Simulation summary

isolated neutral Li–N diatomic system, lowest-lying state found, measured from the free-atom dissociation limit
functional: scalar-relativistic Hartree-Fock
remark: not checked against measurements
interaction energy (0.6 Å apart): 38.31 eV
interaction energy (0.7 Å apart): 25.46 eV
interaction energy (0.8 Å apart): 17.90 eV
interaction energy (0.9 Å apart): 12.83 eV
interaction energy (1 Å apart): 9.266 eV
interaction energy (1.1 Å apart): 6.260 eV

isolated neutral Tc–Os diatomic system, lowest-lying state found, measured from the free-atom dissociation limit
functional: scalar-relativistic PBE0
remark: not checked against measurements; lacks spin-orbit coupling, which matters here
interaction energy (1.8 Å apart): -1.608 eV
interaction energy (2 Å apart): -2.730 eV

isolated neutral Na–Mg diatomic system, lowest-lying state found, measured from the free-atom dissociation limit
functional: scalar-relativistic MP2
remark: not checked against measurements
interaction energy (0.1 Å apart): 9933.0 eV
interaction energy (0.125 Å apart): 6979.0 eV
interaction energy (0.15 Å apart): 5165.2 eV
interaction energy (0.2 Å apart): 3109.4 eV
interaction energy (0.25 Å apart): 1989.5 eV
interaction energy (0.3 Å apart): 1320.1 eV

isolated neutral He–In diatomic system, lowest-lying state found, measured from the free-atom dissociation limit
functional: scalar-relativistic MP2
remark: not checked against measurements
interaction energy (2.2 Å apart): 0.358 eV
interaction energy (2.4 Å apart): 0.183 eV
interaction energy (2.6 Å apart): 0.088 eV
interaction energy (2.8 Å apart): 0.038 eV

isolated neutral Ni–Cu diatomic system, lowest-lying state found, measured from the free-atom dissociation limit
functional: scalar-relativistic CCSD(T)
remark: not checked against measurements; less sure, as one determinant describes the pair poorly
interaction energy (1.2 Å apart): 30.58 eV

isolated neutral Ti–Ta diatomic system, lowest-lying state found, measured from the free-atom dissociation limit
functional: scalar-relativistic r2SCAN
remark: not checked against measurements
interaction energy (0.7 Å apart): 629.5 eV
interaction energy (0.8 Å apart): 362.4 eV
interaction energy (0.9 Å apart): 212.3 eV

an isolated pair of neutral Ar atoms, lowest electronic state found, relative to the separate atoms
functional: scalar-relativistic Hartree-Fock
remark: the same calculation in r2SCAN missed its lab check on noble gases' repulsion below 80 eV
interaction energy (0.45 Å apart): 1038.1 eV
interaction energy (0.5 Å apart): 787.5 eV
interaction energy (0.6 Å apart): 488.8 eV
interaction energy (0.7 Å apart): 325.2 eV
interaction energy (0.8 Å apart): 221.6 eV
interaction energy (0.9 Å apart): 147.1 eV

isolated neutral Ca–Cd diatomic system, lowest-lying state found, measured from the free-atom dissociation limit
functional: scalar-relativistic MP2
remark: not checked against measurements
interaction energy (0.3 Å apart): 6613.8 eV
interaction energy (0.35 Å apart): 4451.7 eV
interaction energy (0.4 Å apart): 3122.2 eV
interaction energy (0.45 Å apart): 2263.1 eV
interaction energy (0.5 Å apart): 1685.0 eV
interaction energy (0.6 Å apart): 983.7 eV

isolated neutral Se–I diatomic system, lowest-lying state found, measured from the free-atom dissociation limit
functional: scalar-relativistic PBE0
remark: not checked against measurements
interaction energy (0.7 Å apart): 890.4 eV
interaction energy (0.8 Å apart): 541.8 eV
interaction energy (0.9 Å apart): 335.5 eV
interaction energy (1 Å apart): 215.1 eV
interaction energy (1.1 Å apart): 142.3 eV
interaction energy (1.2 Å apart): 95.73 eV

isolated neutral Ne–I diatomic system, lowest-lying state found, measured from the free-atom dissociation limit
functional: scalar-relativistic r2SCAN
remark: not checked against measurements
interaction energy (3 Å apart): 0.021 eV

isolated neutral Ga–Os diatomic system, lowest-lying state found, measured from the free-atom dissociation limit
functional: scalar-relativistic PBE0
remark: not checked against measurements
interaction energy (0.35 Å apart): 8162.3 eV
interaction energy (0.4 Å apart): 5539.7 eV
interaction energy (0.45 Å apart): 3893.9 eV
interaction energy (0.5 Å apart): 2798.9 eV
interaction energy (0.6 Å apart): 1470.7 eV
interaction energy (0.7 Å apart): 802.3 eV

isolated neutral Mg–Xe diatomic system, lowest-lying state found, measured from the free-atom dissociation limit
functional: scalar-relativistic PBE0
remark: not checked against measurements
interaction energy (1.8 Å apart): 9.467 eV
interaction energy (2 Å apart): 5.232 eV
interaction energy (2.2 Å apart): 2.999 eV
interaction energy (2.4 Å apart): 1.780 eV
interaction energy (2.6 Å apart): 1.082 eV
interaction energy (2.8 Å apart): 0.663 eV

isolated neutral Rh–Hg diatomic system, lowest-lying state found, measured from the free-atom dissociation limit
functional: scalar-relativistic LDA
remark: not checked against measurements
interaction energy (1.5 Å apart): 30.91 eV
interaction energy (1.6 Å apart): 19.32 eV
interaction energy (1.8 Å apart): 6.686 eV
interaction energy (2 Å apart): 1.385 eV
interaction energy (2.2 Å apart): -0.688 eV
interaction energy (2.4 Å apart): -1.345 eV

isolated neutral Zn–Rh diatomic system, lowest-lying state found, measured from the free-atom dissociation limit
functional: scalar-relativistic PBE0
remark: not checked against measurements
interaction energy (0.7 Å apart): 599.5 eV
interaction energy (0.8 Å apart): 355.6 eV
interaction energy (0.9 Å apart): 219.9 eV
interaction energy (1 Å apart): 138.2 eV
interaction energy (1.1 Å apart): 87.39 eV
interaction energy (1.2 Å apart): 55.56 eV

isolated neutral Na–Al diatomic system, lowest-lying state found, measured from the free-atom dissociation limit
functional: scalar-relativistic MP2
remark: not checked against measurements
interaction energy (0.35 Å apart): 963.2 eV
interaction energy (0.4 Å apart): 690.4 eV
interaction energy (0.45 Å apart): 514.4 eV
interaction energy (0.5 Å apart): 398.2 eV
interaction energy (0.6 Å apart): 262.4 eV
interaction energy (0.7 Å apart): 157.9 eV

isolated neutral Li–Cl diatomic system, lowest-lying state found, measured from the free-atom dissociation limit
functional: scalar-relativistic CCSD(T)
remark: not checked against measurements
interaction energy (0.125 Å apart): 2810.1 eV
interaction energy (0.15 Å apart): 2085.0 eV
interaction energy (0.2 Å apart): 1279.3 eV
interaction energy (0.25 Å apart): 857.4 eV
interaction energy (0.3 Å apart): 598.4 eV
interaction energy (0.35 Å apart): 425.4 eV

isolated neutral Cl–K diatomic system, lowest-lying state found, measured from the free-atom dissociation limit
functional: scalar-relativistic r2SCAN
remark: not checked against measurements
interaction energy (1.6 Å apart): 8.485 eV
interaction energy (1.8 Å apart): 1.959 eV
interaction energy (2 Å apart): -1.606 eV
interaction energy (2.2 Å apart): -3.394 eV

an isolated pair of neutral Na and Pd atoms, lowest electronic state found, relative to the separate atoms
functional: scalar-relativistic LDA
remark: not checked against measurements
interaction energy (1.1 Å apart): 51.56 eV
interaction energy (1.2 Å apart): 32.00 eV
interaction energy (1.3 Å apart): 19.69 eV
interaction energy (1.4 Å apart): 12.01 eV
interaction energy (1.5 Å apart): 7.197 eV
interaction energy (1.6 Å apart): 4.155 eV

isolated neutral Si–I diatomic system, lowest-lying state found, measured from the free-atom dissociation limit
functional: scalar-relativistic CCSD(T)
remark: not checked against measurements
interaction energy (1.6 Å apart): 11.68 eV
interaction energy (1.8 Å apart): 2.959 eV
interaction energy (2 Å apart): -1.017 eV
interaction energy (2.2 Å apart): -2.623 eV

isolated neutral C–Na diatomic system, lowest-lying state found, measured from the free-atom dissociation limit
functional: scalar-relativistic Hartree-Fock
remark: not checked against measurements
interaction energy (0.07 Å apart): 8670.7 eV
interaction energy (0.1 Å apart): 5175.9 eV
interaction energy (0.125 Å apart): 3635.9 eV
interaction energy (0.15 Å apart): 2673.4 eV
interaction energy (0.2 Å apart): 1601.7 eV
interaction energy (0.25 Å apart): 1065.2 eV

isolated neutral Cr–Te diatomic system, lowest-lying state found, measured from the free-atom dissociation limit
functional: scalar-relativistic LDA
remark: not checked against measurements
interaction energy (0.7 Å apart): 625.1 eV
interaction energy (0.8 Å apart): 388.9 eV
interaction energy (0.9 Å apart): 252.8 eV
interaction energy (1 Å apart): 165.6 eV
interaction energy (1.1 Å apart): 108.0 eV
interaction energy (1.2 Å apart): 69.86 eV

isolated neutral In–Xe diatomic system, lowest-lying state found, measured from the free-atom dissociation limit
functional: scalar-relativistic CCSD(T)
remark: not checked against measurements
interaction energy (2 Å apart): 8.650 eV
interaction energy (2.2 Å apart): 4.581 eV
interaction energy (2.4 Å apart): 2.433 eV
interaction energy (2.6 Å apart): 1.278 eV
interaction energy (2.8 Å apart): 0.651 eV
interaction energy (3 Å apart): 0.311 eV

isolated neutral H–Zr diatomic system, lowest-lying state found, measured from the free-atom dissociation limit
functional: scalar-relativistic r2SCAN
remark: not checked against measurements
interaction energy (0.05 Å apart): 7663.1 eV
interaction energy (0.07 Å apart): 4800.1 eV
interaction energy (0.1 Å apart): 2815.7 eV
interaction energy (0.125 Å apart): 1958.5 eV
interaction energy (0.15 Å apart): 1422.8 eV
interaction energy (0.2 Å apart): 824.9 eV

isolated neutral K–As diatomic system, lowest-lying state found, measured from the free-atom dissociation limit
functional: scalar-relativistic ωB97M-V
remark: not checked against measurements
interaction energy (0.2 Å apart): 11524.3 eV
interaction energy (0.25 Å apart): 7036.7 eV
interaction energy (0.3 Å apart): 4559.9 eV
interaction energy (0.35 Å apart): 3124.2 eV
interaction energy (0.4 Å apart): 2243.9 eV
interaction energy (0.45 Å apart): 1644.1 eV